Computed values

According to r²SCAN, an In atom (bonded to 6 O; to 5 O without the defect; 3.97 Å from the defect) at an O vacancy (charge +2; the missing O was bonded to 3 In; nearest metals In at 2.4 Å, In at 2.6 Å, In at 2.9 Å, Zn at 3.1 Å and In at 4.0 Å) in low-density a-InGaZnO₄ (ρ = 4.75 g/cm³) (remark: not checked against measurements; a learned potential made the glass; without the cell's charged background, about 0.2 eV higher per unit of positive charge; with the core hole its sign may differ) has a ΔEB(In 1s, initial state) with respect to the pristine-film In average of -0.10 eV and a defect-induced initial-state shift in the In 1s binding energy of the same atom of -0.02 eV. According to r²SCAN, an In atom (bonded to 6 O; 3.40 Å from the defect) at interstitial H (charge -1; as H on metal; nearest metals In at 1.8 Å, In at 2.0 Å, In at 3.1 Å, In at 3.4 Å and In at 3.4 Å) in amorphous In₂O₃ (remark: not checked against measurements; a learned potential made the glass; usually not the lowest form at this charge; includes a lasting rearrangement of the glass; without the cell's charged background, about 0.2 eV higher per unit of positive charge; with the core hole its sign may differ) has a ΔEB(In 1s, initial state) with respect to the pristine-film In average of -0.24 eV and a defect-induced initial-state shift in the In 1s binding energy of the same atom of 0.04 eV.